Th5SbTe4 (P4/mmm) was studied in r²SCAN+rVV10, where its formation energy equals -1.23 eV/atom.
Within rev-vdW-DF2, HgTeSe2 (P42/mmc) is found to have a formation energy of 0.01 eV/atom.
Within r²SCAN, Ag2BeSiTe4 (I-42m, No. 121) is found to have a formation energy of -0.14 eV/atom.
BaRu4Sb12 (Im-3) was studied in r²SCAN, where its formation energy equals -0.39 eV/atom.